First-principles data

formula, case, functional, remark, "log10(k_rev/s⁻¹) at 300 °C, per site at unit coverages"
the reaction Ir(EtCp)(cod)* → Ir(cyclo[CCH2CH2CHCHCH2CH2CH])(EtCp)* + H* on Ir(100), "cod: 1,5-cyclooctadiene", harmonic transition-state theory on r²SCAN+rVV10//rev-vdW-DF2, "the same calculation in rev-vdW-DF2 missed its lab check on barriers; an adsorbate's ring lies on the surface, and has nearly left its metal", -26.0
reaction RuCp(CO)2* → Ru(CO)2* + (Cp)* on Ru(0001), -, harmonic transition-state theory on RPBE//rev-vdW-DF2, a ligand is bound by another atom than usual; a much lower path may exist; DFT didn't follow the whole path, 6.1
CuCl(ads) → Cu(ads) + Cl(ads) on Al-terminated θ-CuAl2(001) with 6.2 co-adsorbed C2H5 per nm² present beforehand, in-plane cell area 1.46 nm², harmonic transition-state theory on r²SCAN+rVV10//rev-vdW-DF2, the same calculation in rev-vdW-DF2 missed its lab check on clean surfaces' barriers; the surface itself rearranges; the layer rearranges into a lower form than its reference; an adsorbed atom has sunk below the surface; the layer has a lower arrangement that the search missed, -0.2
Rh(COD)(Cp)(ads) + O(ads) → Rh(cyclo[CCH2CH2CHCHCH2CH2CH])(Cp)(ads) + OH(ads) on Rh(100), "cod: 1,5-cyclooctadiene", harmonic transition-state theory on r²SCAN+rVV10//rev-vdW-DF2, "the same calculation in rev-vdW-DF2 missed its lab check on barriers; an adsorbate's ring lies on the surface, and has nearly left its metal", -20.9
reaction Si3H8* → SiH3SiH2* + SiH3* on Ru/Si-terminated CsCl-type RuSi(110) precovered with 7.2 Cl per nm², in-plane cell area 0.97 nm², harmonic transition-state theory on RPBE//rev-vdW-DF2, "the surface itself rearranges; an adsorbate has partly split; the layer rearranges into a higher form than its reference, and a lower one may exist; only an estimate, as no saddle converged", 9.6
the reaction N2O* → N2* + O* on Mo(110) precovered with 8.9 Cl per nm², 1.12 nm² cell, harmonic transition-state theory on optB88-vdW//rev-vdW-DF2, "the same calculation in rev-vdW-DF2 missed its lab check on clean surfaces' barriers; the layer rearranges into a higher form than its reference, and a lower one may exist; the barrier may be far too high, as the path may not begin at the reactant's lowest pose", -20.2
H2O(a) + I(a) → HI(a) + OH(a) on NiAl(100) (Al-terminated), -, harmonic transition-state theory on RPBE//rev-vdW-DF2, no saddle was found on the path, 12.9